Calculated properties

model 2 of the a-SiO2/a-InGaZnO4 interface with a nearby O vacancy and added H, 3.2 Å into the amorphous InGaZnO4 from interface 1 / HSE (remark: one site in one model; the passivant doesn't stay bonded at the defect; includes a wider rearrangement of the stack; an unsure charge correction; not checked against measurements) / E_b(H) referenced to H interstitial 5.0 Å inside a-InGaZnO4, bound > 0, E_F = E_C of a-InGaZnO4 0.97 eV